{"formula": "MnFeGe(010) surface", "sg": "Pmmn", "case": "3.8 Å thick layer", "xc": "GGA-PBEsol", "remark": "doubtful", "electronic density of states near the Fermi level (within about 0.2 eV) [states/eV per atom]": 0.926, "spin polarization near EF [%]": -49.56}
{"formula": "Sc₄Pt₂AuAg(11-20) surface", "sg": "R-3m", "case": "7.0 Å thick layer", "xc": "DFT-LDA", "remark": "doubtful: it includes the strain energy of another functional's geometry", "surface energy σ [J m⁻²]": 1.52}